Computed values

Calculations on a neutral N vacancy (site 1 of 5) in AlN [R3m] (70-atom cell, N-rich) with PBEsol yield an E_form of 5.94 eV.

Calculations on Ag_As^× in Ag3As2Ca3Sb [#157] (vs. pure elements, 27 atoms/cell) with HSE06 (remark: doubtful: it includes the strain energy of another functional's geometry) yield an E_form of 3.25 eV.

Calculations on Ti_Ge^× in titanium platinum germanide Ti6PtGe2 [#189] (vs. pure elements, 27 atoms/cell) with PET-OMat-S (machine-learned potential) yield an E_form of 2.35 eV.

Calculations on V_Y^× in OSY [#64] (vs. pure elements, 36 atoms/cell) with PBEsol (remark: doubtful: it relaxed to a cell whose proportions differ from the given one's by over 8%) yield an E_form of 9.53 eV.

With r2SCAN+rVV10, we obtain for Ti_Sc^× in scandium titanium nitride Sc3Ti5N8 [#166] (vs. pure elements, 32 atoms/cell) an E_form of 0.59 eV.

Calculations on V_Ni^× (11-fold site) in nickel arsenide Ni5As2 [#15] (Ni-rich case, periodic cell with 28 atoms) with HSE06 (remark: doubtful: it includes the strain energy of another functional's geometry) yield an E_form of 0.31 eV.

With r2SCAN, we obtain for Sb_i^× in Ga6PSb5 [#25] (vs. pure elements, 24 atoms/cell) (remark: doubtful) an E_form of 3.58 eV.

With PBEsol, we obtain for V_Cu^× (next to 12 Cu) in Cu-In compound Cu7In [#225] (In-rich case, periodic cell with 32 atoms) an E_form of 1.34 eV.

With r2SCAN, we obtain for H_i^× in Sr-Ag-Bi compound Sr2AgBi [#225] (vs. pure elements, 32 atoms/cell) an E_form of 0.50 eV.

With optB88-vdW, we obtain for V_Pt^× (site 3 of 4) in Pt4S2Se5Te [#156] (vs. pure elements, 36 atoms/cell) (remark: doubtful: it includes the strain energy of another functional's geometry) an E_form of 2.77 eV.

With r2SCAN, we obtain for V_La^× in LaNRhSi [#129] (vs. pure elements, 32 atoms/cell) an E_form of 4.56 eV.

Calculations on a neutral N vacancy (next to 3 Nb and 3 Ti) in Ti2Nb3CN4 [P-6m2] (40-atom cell, from the pure elements) with SG4 (remark: doubtful: it includes the strain energy of another functional's geometry) yield an E_form of 3.47 eV.